Computed values

ordered Hf₀.₅Ti₀.₅O₂ [Pc, monoclinic] ([100] axis strained uniaxially by -1%) was studied in MACE-MPA-0+D3(BJ) (machine-learned potential), where its atomic volume equals 10.8 Å³ per atom.
Within PBE, InSc3N4 [Cmmm] is found to have a calculated E_gap of 0.80 eV.
Within PBE, ordered AlP₀.₂₅As₀.₇₅ [P3m1, trigonal] is found to have a calculated lowest direct bandgap of 1.701 eV.
MgIn2SiO6 [P-6m2] was studied in LDA (remark: doubtful), where its hole conductivity effective mass (directional harmonic mean) equals 6.872 m₀.
GeSb2SeTe3 [R3m] (-1.2% uniaxial strain along [0001]) was studied in PBEsol, where its calculated E_gap equals 0.00 eV.
Within SCAN, VPtNi [Imm2, orthorhombic] ([100] axis strained uniaxially by -1%) is found to have an average DOS within approximately ±0.2 eV of the Fermi level of 0.705 states/eV per atom and a mean Fermi speed of 3.994 10⁵ m/s.
Sr₂CaTeO₆ [C2/m, monoclinic] was studied in PBEsol, where its formation energy from the elements equals -2.50 eV per atom.
Within SevenNet-0 (machine-learned potential), GeGa₂Se₂Te₂ [I4̄m2, tetragonal] (remark: without LO-TO splitting) is found to have a highest-frequency Γ mode without LO–TO splitting of 235 cm-1.